orthorhombic MoIrAl (Imma, no. 74); optB86b-vdW; mean density of states in a window of roughly ±0.2 eV centred on EF: 0.702 states/eV per atom
Pu (Fddd), (010) surface, 9.7 Å film; MS-B86bl; mean density of states in a window of roughly ±0.2 eV centred on EF: 2.757 states/eV per atom
hexagonal HfOsAs (P-62m, no. 189); HSE06; mean density of states in a window of roughly ±0.2 eV centred on EF: 0.452 states/eV per atom
CaPdAuGa2 (P4/nmm), (100) surface, 6.3 Å film; HISS (remark: doubtful); mean density of states in a window of roughly ±0.2 eV centred on EF: 0.332 states/eV per atom
cubic UAs(110) surface (Pm-3m, no. 221), film thickness 12.2 Å; PBEsol; mean density of states in a window of roughly ±0.2 eV centred on EF: 2.463 states/eV per atom; spin polarization near EF: 83.58 %
orthorhombic LaPt2Ge (Cmcm, no. 63); SCAN+rVV10; mean density of states in a window of roughly ±0.2 eV centred on EF: 0.652 states/eV per atom
Ag2In3 (C2/m), (100) surface, 9.0 Å film; PBEsol; mean density of states in a window of roughly ±0.2 eV centred on EF: 0.410 states/eV per atom
hexagonal Hf6Sn2Ge (P-62m, no. 189); SG4; mean density of states in a window of roughly ±0.2 eV centred on EF: 0.359 states/eV per atom
orthorhombic Zr3AuC(110) surface (Cmcm, no. 63), film thickness 9.7 Å; HSE06; mean density of states in a window of roughly ±0.2 eV centred on EF: 0.486 states/eV per atom
monoclinic Ti4TaAl5(110) surface (P2/m, no. 10), film thickness 7.7 Å; r²SCAN+SOC; mean density of states in a window of roughly ±0.2 eV centred on EF: 0.848 states/eV per atom
Ta4W5Mo (P4/mmm), (110) surface, 4.5 Å film; r²SCAN; mean density of states in a window of roughly ±0.2 eV centred on EF: 1.277 states/eV per atom
La5RuSn2, (010) film, about 12 Å thick (on the ordered crystal's own axes), with Y for the outermost La; SG4; mean density of states in a window of roughly ±0.2 eV centred on EF: 0.999 states/eV per atom
BaMnN3, (100) surface slab, approximately 8 Å thick, indexed in the unit cell of the ordered structure; HISS; mean density of states in a window of roughly ±0.2 eV centred on EF: 0.229 states/eV per atom
cubic MgScRhZn(110) surface (F-43m, no. 216), film thickness 6.8 Å; PBEsol; mean density of states in a window of roughly ±0.2 eV centred on EF: 0.753 states/eV per atom
epsilon-Cu3Sn (Pmmn), (001) surface, 9.6 Å film; r²SCAN+SOC; mean density of states in a window of roughly ±0.2 eV centred on EF: 0.360 states/eV per atom
hexagonal Ga3Bi(10-10) surface (P63/mmc, no. 194), film thickness 5.7 Å; PBEsol+D3(BJ) (remark: doubtful); mean density of states in a window of roughly ±0.2 eV centred on EF: 0.425 states/eV per atom
CaZnIn4, (110) surface slab, slab thickness of about 13 Å, indexed in the ordered cell, Ca atoms nearest the surface replaced with Sr; PBEsol (remark: doubtful); mean density of states in a window of roughly ±0.2 eV centred on EF: 0.397 states/eV per atom
tetragonal CrRh2Co (I4/mmm, no. 139); HSE06; mean density of states in a window of roughly ±0.2 eV centred on EF: 0.500 states/eV per atom; spin polarization near EF: 2.83 %; largest local magnetic moment (spin contribution): 3.248 μ_B
orthorhombic Y2Sb(010) surface (Pnma, no. 62), film thickness 8.6 Å; r²SCAN; mean density of states in a window of roughly ±0.2 eV centred on EF: 1.188 states/eV per atom
TaPd (P4/mmm), (110) surface, 5.9 Å film; HSE06; mean density of states in a window of roughly ±0.2 eV centred on EF: 0.603 states/eV per atom
tetragonal Si4C(101) surface (I41/amd, no. 141), film thickness 10.4 Å; r²SCAN; mean density of states in a window of roughly ±0.2 eV centred on EF: 0.257 states/eV per atom
ZrNb2Mo2 (Cmcm), (001) surface, 4.7 Å film; BEEF-vdW; mean density of states in a window of roughly ±0.2 eV centred on EF: 1.256 states/eV per atom
tetragonal WCo3(100) surface (I4/mmm, no. 139), film thickness 8.9 Å; optPBE-vdW; mean density of states in a window of roughly ±0.2 eV centred on EF: 1.235 states/eV per atom; spin polarization near EF: -18.39 %; largest local magnetic moment (spin contribution): 1.215 μ_B
monoclinic BaAgVTe3(100) surface (P21/m, no. 11), film thickness 7.8 Å; PBEsol; mean density of states in a window of roughly ±0.2 eV centred on EF: 0.535 states/eV per atom; spin polarization near EF: 98.18 %; largest local magnetic moment (spin contribution): 2.082 μ_B